DFT results

When the SrAg2GaSi (100) surface [I4mm, No. 107] (4.4 Å thick film) is calculated with vdW-DF2 (remark: doubtful: it includes the strain energy of another functional's geometry), the surface energy γ is 0.76 J m-2.
We ran r²SCAN on MgPbSSe [C2/m, No. 12] and found that its mean atomic volume is 23.4 A^3/atom.
When Sn_As (site 2 of 2) in In4As3Sb [P-4m2, No. 115] (substituted fraction x = 1/12) is calculated with r2SCAN+D3(BJ) (remark: doubtful), the net spin magnetization integrated over the cell is 0.455 μB and the largest local magnetic moment (spin contribution) is 0.082 μB.
We ran HSE on Hf6NO [R-3, No. 148] and found that its average DOS within approximately ±0.2 eV of the Fermi level is 0.289 states/eV per atom.
When Sn4SeS4 [I4/m] is calculated with GGA-PBEsol, the heat of formation is -0.42 eV/atom.
We ran N12-SX on a sheet of HfTiSnS6 [R3] (1 layer) and found that its calculated minimum direct band gap is 1.898 eV and its directional harmonic mean hole mass ⟨1/mh*⟩⁻¹ is 0.330 mₑ.
We ran r²SCAN on IrCo4Al5 [P4/mmm, No. 123] and found that its average DOS within approximately ±0.2 eV of the Fermi level is 0.404 states/eV per atom.
We ran B1WC on Na2LaYTe3S [Pm] and found that its calculated band gap is 2.03 eV.
When a two-dimensional (2D) nanosheet of ZrSn2PtSe8 [C2, No. 5] (1 ML) is calculated with r2SCAN+rVV10, the heat of formation is -0.61 eV/atom.
We ran r²SCAN on Sb substituting for Mn (site 2 of 2) in MnBi2S4 [P-1] (1 in 4) (remark: not the ground state; doubtful: the moment doesn't fit the electron count, so bands are partly filled on this k-mesh) and found that its net spin magnetization integrated over the cell is 14.92 μB and its largest local magnetic moment (spin contribution) is 4.475 μB.
We ran GGA-PBEsol on Zr5In3 [Cmmm] and found that its heat of formation is -0.30 eV/atom.
We ran MACE-MPA-0 (machine-learned potential) on La3Li3Bi3Sb [Cc] and found that its vt (polycrystal) is 1.969 km/s and its Debye temperature from elastic wave velocities is 216.9 K.
When V_Ti (q = 0) (next to 2 C and 4 N) in Ti4CrCN4 [C2/m, No. 12] (30-atom cell, chemical potentials of the pure elements) is calculated with HSE (remark: not the ground state; doubtful: it includes the strain energy of another functional's geometry), the ΔEf is 4.49 eV.
We ran LDA on the La2Ni3Si2 (001) surface [C2/m, No. 12] (11.9 Å thick film) and found that its calculated band gap is 0.00 eV.
We ran GGA-PBEsol on V_Al (q = 0) (next to 6 Ag and 6 Al) in Ag4Al5 [C2/m, No. 12] (27 atoms/cell) and found that its average DOS within approximately ±0.4 eV of the Fermi level is 0.280 states/eV per atom.
When As_Sb in Ca2MnSbO6 [C2/m, No. 12] (substituted fraction x = 1/4) is calculated with GGA-PBEsol (remark: not the ground state; doubtful), the calculated largest Eg near the Fermi energy is 0.396 eV.
When Se_O in CaCu3Sn4O12 [Im-3, No. 204] (substituted fraction x = 1/24) is calculated with LDA+U, the net spin magnetization integrated over the cell is 6 μB and the largest local magnetic moment (spin contribution) is 0.637 μB.
When the LiCrSe2 (11-20) surface [R-3m, No. 166] (14.6 Å thick film) is calculated with PBEsol+U+SOC, the magnetic moment per atom is 0.75 μ_B/atom.
When the ZrPd5In4 (110) surface [P4/mmm, No. 123] (4.7 Å thick film) is calculated with GGA-PBEsol, the surface energy γ is 1.01 J m-2.
We ran HSE on VNb2TaO8 [Imm2, No. 44] (remark: not the ground state; doubtful: it includes the strain energy of another functional's geometry) and found that its heat of formation is -2.74 eV/atom.
We ran r²SCAN on Ba_La (8-fold site) in La4IrO7 [C2/m, No. 12] (substituted fraction x = 1/12) (remark: doubtful: two programs disagree under PBEsol) and found that its substitution energy is 3.04 eV.
We ran LDA on the TiMoAl4 (110) surface [Imma, No. 74] (8.2 Å thick film) (remark: doubtful: it includes the strain energy of another functional's geometry) and found that its surface energy γ is 2.07 J m-2.
When GeSiC [Cm, No. 8] is calculated with r2SCAN+SOC, the average DOS within approximately ±0.4 eV of the Fermi level is 0.096 states/eV per atom.
We ran HSE on Cu_Ni (next to 4 Fe, 5 Ni and 3 Pt) in Fe3Co2Pt3Ni4 [Pm, No. 6] (substituted fraction x = 1/8) and found that its average DOS within approximately ±0.4 eV of the Fermi level is 0.273 states/eV per atom, its spin polarization near the Fermi level is -29.05 %, its net spin magnetization integrated over the cell is 35.76 μB and its largest local magnetic moment (spin contribution) is 3.524 μB.